Calculated properties

YCaP₇O₂₀ [No. 15] / r2SCAN / pressure coefficient of the band gap dE_g/dP 59.2 meV/GPa / calculated derivative of the band gap with respect to ln V -2.54 eV / bulk modulus 42.9 GPa
CdRbGeAs₂ [No. 2] / r²SCAN+rVV10 / pressure coefficient of the band gap dE_g/dP 41.9 meV/GPa / calculated derivative of the band gap with respect to ln V -1.13 eV / calculated logarithmic volume derivative of the minimum direct bandgap -0.98 eV / bulk modulus 27.0 GPa
Cu₂CsBrCl₂ [No. 11] / r²SCAN+rVV10 / pressure coefficient of the band gap dE_g/dP 86.4 meV/GPa / calculated derivative of the band gap with respect to ln V -1.77 eV / calculated logarithmic volume derivative of the minimum direct bandgap -1.77 eV / bulk modulus 20.5 GPa
C₃₂H₃₆N₈O₂Tl₂ [No. 2] / r²SCAN+rVV10 / pressure coefficient of the band gap dE_g/dP -146 meV/GPa / calculated derivative of the band gap with respect to ln V 1.87 eV / calculated logarithmic volume derivative of the minimum direct bandgap 1.87 eV / bulk modulus 12.8 GPa
DyCeS₃ [No. 62] / r2SCAN (remark: 4f levels left out; 4f moments left out) / pressure coefficient of the band gap dE_g/dP -74.2 meV/GPa / calculated derivative of the band gap with respect to ln V 5.77 eV / calculated logarithmic volume derivative of the minimum direct bandgap 1.86 eV / relative change in magnetic moment per unit volumetric strain, (dM/M)/(dV/V) 0.16 / bulk modulus 77.8 GPa
yaroshevskite (V₄Cu₉O₁₈Cl₂) / r2SCAN / pressure coefficient of the band gap dE_g/dP -10.5 meV/GPa / calculated derivative of the band gap with respect to ln V 0.54 eV / calculated logarithmic volume derivative of the minimum direct bandgap 1.09 eV / relative change in magnetic moment per unit volumetric strain, (dM/M)/(dV/V) 0.15 / bulk modulus 51.6 GPa
nickel(II) hexafluoroantimonate [No. 2] / r²SCAN+U+rVV10 / pressure coefficient of the band gap dE_g/dP -29.1 meV/GPa / calculated derivative of the band gap with respect to ln V 0.85 eV / calculated logarithmic volume derivative of the minimum direct bandgap 0.98 eV / relative change in magnetic moment per unit volumetric strain, (dM/M)/(dV/V) -0.02 / bulk modulus 29.2 GPa
SrCuF4 [I4/mcm] / r2SCAN / pressure coefficient of the band gap dE_g/dP 1.1 meV/GPa / calculated derivative of the band gap with respect to ln V -0.08 eV / calculated logarithmic volume derivative of the minimum direct bandgap -0.26 eV / relative change in magnetic moment per unit volumetric strain, (dM/M)/(dV/V) 0.05 / bulk modulus 73.7 GPa